Calculated properties

Task: estimate the MACE-MPA-0 (machine-learned potential) result for Fe2Ni (Fm-3m).
Answer: min. optical phonon freq. at Γ (imag. as negative) 209.1 cm-1

Q: What does PET-OMat-S (machine-learned potential) give for a sheet of C?
A: The min. optical phonon freq. at Γ (imag. as negative) is 866.1 cm-1.

Q: What does PET-OMAD-S+D3(BJ) (machine-learned potential) give for a sheet of BiSbSe3 (+2.25% biaxial strain in its plane)?
A: The min. optical phonon freq. at Γ (imag. as negative) is 45.60 cm-1.

Task: estimate the PET-OMat-S (machine-learned potential) result for NbZr2MoB8 (Pmmm).
Answer: min. optical phonon freq. at Γ (imag. as negative) 128.8 cm-1